Calculated properties

Task: estimate the r²SCAN result for a complex of an oxygen substitutional on arsenic and a boron substitutional on gallium (OAs–BGa) in zinc-blende gallium(III) arsenide (F-43m, no. 216) (q = +1) (remark: such values missed their lab check; one k-point can split like atoms by about 0.3 eV).
Answer: initial-state chemical shift of the As 3d binding energy with respect to the defect-free host, averaged over 2 atoms located 2.9 Å from the center of the defect 0.27 eV, ΔE<sub>B</sub>(As 3d) w.r.t. perfect bulk (initial-state approx., 1 atom, 3.4 Å from defect center) -0.34 eV, initial-state chemical shift of the As 3d binding energy with respect to the defect-free host, averaged over 2 atoms located 3.7 Å from the center of the defect 0.18 eV, initial-state chemical shift of the As 3d binding energy with respect to the defect-free host, averaged over 2 atoms located 4.2 Å from the center of the defect 0.39 eV, ΔE<sub>B</sub>(As 3d) w.r.t. perfect bulk (initial-state approx., 1 atom, 4.4 Å from defect center) 0.34 eV and ΔE<sub>B</sub>(As 3d) w.r.t. perfect bulk (initial-state approx., 1 atom, 4.6 Å from defect center) 0.35 eV